formula & symmetry & method & result \\
\hline
K2SrCu2Cl6 (potassium strontium copper chloride) & C2/m, no. 12 & r²SCAN+rVV10 & average net Bader charge per K atom 0.88 e; average net Bader charge per Sr atom 1.61 e; average net Bader charge per Cu atom 0.60 e; average net Bader charge per Cl atom -0.76 e \\
intermetallic V3Rh5 & Cmmm, no. 65 & DFT-r2SCAN & average net Bader charge per V atom 1.17 e; average net Bader charge per Rh atom -0.70 e \\
Sr2AuAl & P21/m & DFT-r2SCAN & average net Bader charge per Sr atom 1.30 e; average net Bader charge per Au atom -2.31 e; average net Bader charge per Al atom -0.28 e \\
Li3Cd2PtO6 (lithium cadmium platinum oxide) & C2/m, no. 12 & DFT-r2SCAN & average net Bader charge per Li atom 0.91 e; average net Bader charge per Cd atom 1.25 e; average net Bader charge per Pt atom 1.70 e; average net Bader charge per O atom -1.16 e \\
C13H20O5 & P2_1, no. 4 & r²SCAN+rVV10 & average net Bader charge per C atom 0.39 e; average net Bader charge per H atom 0.03 e; average net Bader charge per O atom -1.15 e \\
CaPd2Si2 (calcium palladium silicide) & P4/nmm, no. 129 & DFT-r2SCAN & average net Bader charge per Ca atom 1.42 e; average net Bader charge per Pd atom -1.04 e; average net Bader charge per Si atom 0.33 e \\
intermetallic NbMnRuRh & F-43m, no. 216 & DFT-r2SCAN & average net Bader charge per Nb atom 1.33 e; average net Bader charge per Mn atom 0.69 e; average net Bader charge per Ru atom -0.96 e; average net Bader charge per Rh atom -1.06 e \\
intermetallic Mg3Ga13 & Amm2, no. 38 & DFT-r2SCAN & average net Bader charge per Mg atom 1.55 e; average net Bader charge per Ga atom -0.36 e \\
cesium trifluorozincate & P6_3/mmc, no. 194 & DFT-r2SCAN & average net Bader charge per Cs atom 0.93 e; average net Bader charge per Zn atom 1.46 e; average net Bader charge per F atom -0.80 e \\
Cs5O2 (cesium oxide) & C2/c, no. 15 & r²SCAN+rVV10 & average net Bader charge per Cs atom 0.58 e; average net Bader charge per O atom -1.44 e \\
intermetallic MgCoZn & Imma, no. 74 & DFT-r2SCAN & average net Bader charge per Mg atom 1.56 e; average net Bader charge per Co atom -0.95 e; average net Bader charge per Zn atom -0.61 e \\
MgInGaO4 (magnesium indium gallium oxide) & R3m, no. 160 & DFT-r2SCAN & average net Bader charge per Mg atom 1.74 e; average net Bader charge per In atom 1.96 e; average net Bader charge per Ga atom 1.97 e; average net Bader charge per O atom -1.42 e \\